DFT (r2SCAN) run on MoO3 (P63) (remark: doubtful) finished: reciprocal of the direction-averaged inverse hole effective mass = 7.328 m₀
vdW-DF-C09 run on ordered Cs0.5Rb1.5S (P-4m2) finished: reciprocal of the direction-averaged inverse hole effective mass = 2.027 m₀, G_VRH = 6.46 GPa, Hill Young's modulus E_H = 17.60 GPa, elastic stiffness coefficient c11 = 29.35 GPa, elastic stiffness coefficient c12 = 19.91 GPa
SCAN run on TiGeO4 (P-4m2), same cell size and shape as HfGeO4 (remark: doubtful) finished: reciprocal of the direction-averaged inverse hole effective mass = 1.254 m₀
HSE06+D3(BJ) run on C14H6Br2O2 (P-1), at a pressure of 2 GPa (remark: doubtful) finished: reciprocal of the direction-averaged inverse hole effective mass = 4.452 m₀
BLYP run on LaKSeTe (R3m) finished: reciprocal of the direction-averaged inverse hole effective mass = 0.660 m₀, G_VRH = 15.09 GPa, Hill Young's modulus E_H = 37.63 GPa, elastic stiffness coefficient c11 = 52.19 GPa, elastic stiffness coefficient c12 = 15.42 GPa
DFT (LDA) run on Hf2Sn3S6Se4 (P3m1) finished: reciprocal of the direction-averaged inverse hole effective mass = 0.291 m₀
HSE06+D3 run on CClN (I4mm), at a pressure of 1.5 GPa (remark: doubtful) finished: reciprocal of the direction-averaged inverse hole effective mass = 1.352 m₀
HSE06+D3 run on CO2 (P42/mnm), at a pressure of 4 GPa finished: reciprocal of the direction-averaged inverse hole effective mass = 2.187 m₀, median optical transition energy = 11.72 eV
rev-vdW-DF2 run on ZrP2O6H2 (P-3m1), +1.6% biaxial strain in the (0001) plane, other dimensions held (remark: doubtful) finished: reciprocal of the direction-averaged inverse hole effective mass = 1.981 m₀
rev-vdW-DF2 run on WSSe (Pm), +0.75% uniaxial strain along [001] finished: reciprocal of the direction-averaged inverse hole effective mass = 0.823 m₀, elastic strain energy = 0.090 meV atom⁻¹, uniaxial normal stress (compression negative) = 0.344 GPa
DFT (LDA) run on HgB2C8N8 (P-3m1), at 1 GPa (remark: doubtful) finished: reciprocal of the direction-averaged inverse hole effective mass = 5.178 m₀
DFT (r2SCAN) run on Sr3N2 (C2/m), +3% strain along [100], no Poisson relaxation finished: reciprocal of the direction-averaged inverse hole effective mass = 1.507 m₀, elastic strain energy = 3.863 meV atom⁻¹, uniaxial normal stress (compression negative) = 1.955 GPa
mTASK run on GeBr3 (R-3) (remark: doubtful) finished: reciprocal of the direction-averaged inverse hole effective mass = 2.937 m₀
DFT (r2SCAN) run on Li3AcAs2 (P-3m1) finished: reciprocal of the direction-averaged inverse hole effective mass = 0.375 m₀
AM05 run on Ge2TeS3 (C2), +1% uniaxial strain along [010] (remark: doubtful) finished: reciprocal of the direction-averaged inverse hole effective mass = 1.445 m₀
SCAN+rVV10 run on BaB2O3F2 (P31m), same cell size and shape as PbB2O3F2 finished: reciprocal of the direction-averaged inverse hole effective mass = 1.863 m₀
DFT (r2SCAN) run on Zn7S3Se4 (Imm2), +1% biaxial strain in the (001) plane finished: reciprocal of the direction-averaged inverse hole effective mass = 0.377 m₀, elastic strain energy = 1.082 meV atom⁻¹, half-trace of the in-plane stress tensor (compression negative) = 0.854 GPa
DFT (PBEsol) run on Cs2NiH4 (I4/mmm) (remark: doubtful) finished: reciprocal of the direction-averaged inverse hole effective mass = 7.327 m₀
DFT (PBEsol) run on YAuO2 (P63/mmc), +1.5% uniaxial strain along [11-20] (remark: doubtful) finished: reciprocal of the direction-averaged inverse hole effective mass = 0.766 m₀
DFT (r2SCAN) run on MgGeO3 (R3), (0001) in-plane biaxial strain of -3.6% (remark: doubtful) finished: reciprocal of the direction-averaged inverse hole effective mass = 1.881 m₀
DFT (r2SCAN) run on InAl6Sb7 (R3) finished: reciprocal of the direction-averaged inverse hole effective mass = 0.186 m₀
DFT (r2SCAN) run on Sr2BiTaO6 (Amm2), same cell size and shape as Ba2BiTaO6 (remark: doubtful) finished: reciprocal of the direction-averaged inverse hole effective mass = 0.727 m₀
DFT (r2SCAN) run on NbIrPb (F-43m) (remark: doubtful) finished: reciprocal of the direction-averaged inverse hole effective mass = 0.688 m₀
DFT (PBEsol) run on Y6ScInN8 (P2/m), +1.6% uniaxial strain along [100] finished: reciprocal of the direction-averaged inverse hole effective mass = 0.428 m₀, elastic strain energy = 2.951 meV atom⁻¹, uniaxial normal stress (compression negative) = 4.374 GPa
optB86b-vdW run on NaLi2LaBi2 (P-3m1) (remark: doubtful: the gap is so narrow that the bands may be inverted) finished: reciprocal of the direction-averaged inverse hole effective mass = 0.278 m₀
DFT (r2SCAN) run on In2ScB2N5 (R3m), on the lattice of In2GaB2N5 (remark: doubtful) finished: reciprocal of the direction-averaged inverse hole effective mass = 0.649 m₀
DFT (r2SCAN) run on CsNa2VSe4 (I-42m) finished: reciprocal of the direction-averaged inverse hole effective mass = 1.177 m₀
DFT (r2SCAN) run on K2LaReN4 (I-4) finished: reciprocal of the direction-averaged inverse hole effective mass = 2.474 m₀
GFN1-xTB (tight binding) run on B5AlN4P2 (R3), (0001) in-plane biaxial strain of -1% finished: reciprocal of the direction-averaged inverse hole effective mass = 0.628 m₀, elastic strain energy = 2.936 meV atom⁻¹, half-trace of the in-plane stress tensor (compression negative) = -5.201 GPa
DFT (LDA) run on Pb2Zn3Se5 (R3m), at a pressure of 3 GPa finished: reciprocal of the direction-averaged inverse hole effective mass = 0.444 m₀
DFT (PBEsol) run on ordered AuInS1.5Te0.5 (C2) (remark: doubtful) finished: reciprocal of the direction-averaged inverse hole effective mass = 0.920 m₀
hybrid DFT (HSE06) run on ScSeF (P63mc) (remark: doubtful) finished: reciprocal of the direction-averaged inverse hole effective mass = 1.949 m₀